Formula, Space group, System, Method, Remark, "Near-Fermi-level density of states (DOS, window half-width ≈ 0.2 eV) [states/eV per atom]"
NaCuGaS3, Imm2, in the unit cell of NaCuInS3, GGA-PBE, -, 0.531
MgTiCo6C2, P4/mmm, under uniaxial strain of +2% in the [100] direction, r²SCAN, "doubtful: the average over energy may be far from the value at the Fermi level itself, and can even change the other way", 0.436